Computed values

Task: estimate the r²SCAN+rVV10 result for the etch step (*O)2Si(OH)2 + H2O(g) + H2O(g) → (*O)Si(OH)3 + *OH + H2O(g) (H2O breaking the Si-O back bond, with a second H2O as the proton's relay; once the site has reacted with 1 H2O) on a-SiO2 surface with OH coverage of 4.1 nm⁻² (at the Si atom initially coordinated to four O atoms at 1.61, 1.63, 1.63 and 1.63 Å, breaking the 1.63 Å bond, 1.45 nm² supercell) (remark: one patch of a glass that a learned potential made; one site of one small amorphous model; the surface is metastable, as it has a lower form; charges from the smooth valence density).
Answer: net Bader charge on the Si atom involved in the reaction at the transition state 3.22 e